Computed values

DFT (r2SCAN) gives a (11-20) slab of CuNi3Ti2 in No. 164 (8.3 Å film) a surface energy of 1.97 J/m2.